Calculated properties

non-crystalline In–Ga–Zn oxide with [In]:[Ga]:[Zn] = 2:1:2, O atom (bonded to 1 In, 1 Ga and 1 Zn at 1.83 to 2.15 Å), pristine, quenched model 2; DFT (r2SCAN) (remark: such values missed their lab check; a learned potential made the glass); quadrupole coupling C_Q of ¹⁷O 5.01 MHz; field-gradient asymmetry η 0.13
InGaZnO4 in the amorphous phase, O atom (bonded to 2 In and 1 Ga at 1.90 to 2.17 Å), pristine, quenched model 1; r2SCAN with semicore states (remark: such values missed their lab check; a learned potential made the glass); quadrupole coupling C_Q of ¹⁷O 5.20 MHz
amorphous In-Ga mixed oxide with a molar In-to-Ga ratio of 1:1, O atom (bonded to 1 In and 2 Ga; 3.52 Å from the defect) at interstitial H (charge +1; as a hydroxyl; nearest metals In at 2.6 Å, Ga at 2.8 Å, In at 2.8 Å, Ga at 3.0 Å and Ga at 3.0 Å); HSE06 on r2SCAN geometries (remark: such values missed their lab check; a learned potential made the glass); quadrupole coupling C_Q of ¹⁷O 5.12 MHz
non-crystalline In–Ga–Zn oxide with [In]:[Ga]:[Zn] = 1:3:2, O atom (bonded to 2 Ga and 1 Zn at 1.81 to 2.07 Å) (the lower in coupling of 2 such), pristine, quenched model 7; DFT (r2SCAN) (remark: such values missed their lab check; a learned potential made the glass); quadrupole coupling C_Q of ¹⁷O 3.94 MHz; field-gradient asymmetry η 0.32
non-crystalline In–Ga–Zn oxide with [In]:[Ga]:[Zn] = 3:1:2, O atom (bonded to 3 In and 1 Zn at 1.98 to 2.20 Å), pristine, quenched model 3; r2SCAN with semicore states (remark: such values missed their lab check; a learned potential made the glass); quadrupole coupling C_Q of ¹⁷O 1.17 MHz
amorphous In-Ga mixed oxide with a molar In-to-Ga ratio of 3:1, O atom (bonded to 2 In and 1 Ga at 1.81 to 2.09 Å), pristine, quenched model 1; LAK on r2SCAN geometries (remark: such values missed their lab check; a learned potential made the glass); quadrupole coupling C_Q of ¹⁷O 5.28 MHz
non-crystalline In–Ga–Zn oxide with [In]:[Ga]:[Zn] = 2:1:1, O atom (bonded to 2 In and 1 Ga at 1.81 to 2.19 Å), pristine, quenched model 7; HSE06 on r2SCAN geometries (remark: such values missed their lab check; a learned potential made the glass); quadrupole coupling C_Q of ¹⁷O 4.94 MHz
non-crystalline In–Ga–Zn oxide with [In]:[Ga]:[Zn] = 1:1:2, O atom (bonded to 3 Ga; 3.79 Å from the defect) at interstitial H (charge -1; as a hydroxyl; nearest metals Ga at 2.4 Å, In at 2.7 Å, In at 2.8 Å, Zn at 3.0 Å and In at 3.0 Å); LAK on r2SCAN geometries (remark: such values missed their lab check; a learned potential made the glass; it may ionize in a larger cell; metals trap two of the electrons, and in HSE06 such forms are almost never as stable as charge +1; includes a lasting rearrangement of the glass); quadrupole coupling C_Q of ¹⁷O 5.34 MHz
amorphous Ga-Zn mixed oxide with a molar Ga-to-Zn ratio of 5:1, O atom (of a hydroxyl; neighbours Ga at 1.88 Å (which has 5 O), Zn at 2.20 Å (5 O); H at 0.964 Å; 0.96 Å from the defect) at interstitial H (charge -1; as a hydroxyl; nearest metals Ga at 2.6 Å, Zn at 2.7 Å, Ga at 3.1 Å, Ga at 3.2 Å and Ga at 3.3 Å); LAK on r2SCAN geometries (remark: such values missed their lab check; a learned potential made the glass; metals trap two of the electrons, and in HSE06 such forms are almost never as stable as charge +1; includes a lasting rearrangement of the glass); quadrupole coupling C_Q of ¹⁷O -7.14 MHz; field-gradient asymmetry η 0.34
non-crystalline In–Ga–Zn oxide with [In]:[Ga]:[Zn] = 4:2:3, O atom (bonded to 2 In, 1 Ga and 1 Zn; 2.76 Å from the defect) at interstitial H (charge +1; as a hydroxyl; nearest metals Zn at 2.2 Å, Zn at 2.6 Å, In at 2.6 Å, In at 2.7 Å and In at 2.8 Å); HSE06 on r2SCAN geometries (remark: such values missed their lab check; a learned potential made the glass); quadrupole coupling C_Q of ¹⁷O 3.46 MHz
amorphous In-Zn mixed oxide with a molar In-to-Zn ratio of 1:3, O atom (bonded to 4 Zn; 3.13 Å from the defect) at interstitial H (charge -1; as a hydroxyl; nearest metals Zn at 2.3 Å, Zn at 2.4 Å, Zn at 2.5 Å, Zn at 2.7 Å and Zn at 2.9 Å); DFT (r2SCAN) (remark: such values missed their lab check; a learned potential made the glass; it may ionize in a larger cell; metals trap two of the electrons, and in HSE06 such forms are almost never as stable as charge +1; includes a lasting rearrangement of the glass); quadrupole coupling C_Q of ¹⁷O 0.97 MHz; field-gradient asymmetry η 0.28
amorphous In-Ga-Zn oxide (In:Ga:Zn = 1:1:4), O atom (bonded to 1 Ga and 2 Zn; 2.98 Å from the defect) at an O vacancy (charge +2; the missing O was bonded to 1 Ga and 3 Zn; nearest metals Zn at 1.8 Å, Zn at 2.3 Å, Zn at 2.3 Å, Ga at 2.3 Å and Ga at 3.2 Å); LAK on r2SCAN geometries (remark: such values missed their lab check; a learned potential made the glass; includes a lasting rearrangement of the glass); quadrupole coupling C_Q of ¹⁷O 3.96 MHz
amorphous In-Zn mixed oxide with a molar In-to-Zn ratio of 5:1, O atom (bonded to 3 In and 1 Zn; 2.71 Å from the defect) at an O vacancy holding one H (charge -1; as H on metal; the missing O was bonded to 3 In; nearest metals In at 1.9 Å, In at 2.0 Å, In at 2.4 Å, In at 2.7 Å and Zn at 4.0 Å); HSE06 on r2SCAN geometries (remark: such values missed their lab check; a learned potential made the glass; the structure isn't a minimum in HSE06; it may ionize in a larger cell; metals trap two of the electrons, and in HSE06 such forms are almost never as stable as charge +1); quadrupole coupling C_Q of ¹⁷O 3.88 MHz
amorphous In-Ga-Zn oxide (In:Ga:Zn = 10:1:1), O atom (bonded to 4 In; 2.78 Å from the defect) at an O vacancy holding one H (charge +1; as H on metal; the missing O was bonded to 4 In; nearest metals In at 2.1 Å, In at 2.2 Å, In at 2.3 Å, In at 2.6 Å and In at 3.5 Å); LAK on r2SCAN geometries (remark: such values missed their lab check; a learned potential made the glass); quadrupole coupling C_Q of ¹⁷O 1.76 MHz
non-crystalline In–Ga–Zn oxide with [In]:[Ga]:[Zn] = 1:2:1, O atom (bonded to 1 In, 2 Ga and 1 Zn; 3.02 Å from the defect) at interstitial H (charge +1; as a hydroxyl; nearest metals Zn at 2.4 Å, Zn at 2.5 Å, Zn at 2.7 Å, Ga at 3.1 Å and Ga at 3.1 Å); HSE06 on r2SCAN geometries (remark: such values missed their lab check; a learned potential made the glass); quadrupole coupling C_Q of ¹⁷O -0.60 MHz
amorphous In-Zn mixed oxide with a molar In-to-Zn ratio of 1:2, O atom (bonded to 1 In and 3 Zn; 2.86 Å from the defect) at interstitial H (charge +1; as a hydroxyl; nearest metals Zn at 2.4 Å, Zn at 2.6 Å, Zn at 2.6 Å, Zn at 2.6 Å and Zn at 2.7 Å); HSE06 on r2SCAN geometries (remark: such values missed their lab check; a learned potential made the glass; the structure isn't a minimum in HSE06); quadrupole coupling C_Q of ¹⁷O -2.12 MHz
amorphous In-Ga-Zn oxide (In:Ga:Zn = 2:2:1), O atom (bonded to 3 In and 1 Zn at 2.06 to 2.19 Å), defect-free, quenched sample 5; r2SCAN with semicore states (remark: such values missed their lab check; a learned potential made the glass; the sign means little, as η is near 1); quadrupole coupling C_Q of ¹⁷O -2.64 MHz
Ga2O3 in the amorphous phase, O atom (bonded to 3 Ga; 3.52 Å from the defect) at an O vacancy (charge +2; the missing O was bonded to 3 Ga; nearest metals Ga at 2.3 Å, Ga at 2.4 Å, Ga at 2.7 Å, Ga at 3.0 Å and Ga at 3.3 Å); DFT (r2SCAN) (remark: such values missed their lab check; a learned potential made the glass); quadrupole coupling C_Q of ¹⁷O 4.83 MHz; field-gradient asymmetry η 0.36
non-crystalline In–Ga–Zn oxide with [In]:[Ga]:[Zn] = 5:1:6, O atom (bonded to 3 In and 1 Zn; 3.33 Å from the defect) at an O vacancy (charge 0; the missing O was bonded to 1 In, 1 Ga and 1 Zn; nearest metals Zn at 1.5 Å, Ga at 1.7 Å, In at 2.7 Å, Zn at 3.2 Å and Zn at 3.4 Å); LAK on r2SCAN geometries (remark: such values missed their lab check; a learned potential made the glass; it may ionize in a larger cell); quadrupole coupling C_Q of ¹⁷O 1.91 MHz
amorphous In-Zn oxide (In:Zn = 1:1), O atom (bonded to 1 In and 3 Zn; 3.18 Å from the defect) at an O vacancy (charge +2; the missing O was bonded to 1 In and 3 Zn; nearest metals Zn at 1.9 Å, In at 2.1 Å, Zn at 2.2 Å, Zn at 3.1 Å and Zn at 3.2 Å); DFT (r2SCAN) (remark: such values missed their lab check; a learned potential made the glass); quadrupole coupling C_Q of ¹⁷O -1.20 MHz; field-gradient asymmetry η 0.65
amorphous In-Ga-Zn oxide (In:Ga:Zn = 4:1:1), O atom (bonded to 3 In and 1 Zn at 2.00 to 2.29 Å), defect-free, quenched sample 1; LAK on r2SCAN geometries (remark: such values missed their lab check; a learned potential made the glass); quadrupole coupling C_Q of ¹⁷O -1.96 MHz